CaIrSi [No. 62]; r2SCAN; elastic constant (C11) 230 GPa; elastic constant (C12) 74.6 GPa; elastic constant (C13) 92.5 GPa; elastic constant (C22) 191 GPa; elastic constant (C23) 104 GPa; elastic constant (C33) 165 GPa
Sc₂S₃ [No. 15]; r2SCAN; elastic constant (C11) 96.0 GPa; elastic constant (C12) 34.9 GPa; elastic constant (C13) 34.1 GPa; elastic constant (C22) 132 GPa; elastic constant (C23) 47.7 GPa; elastic constant (C33) 138 GPa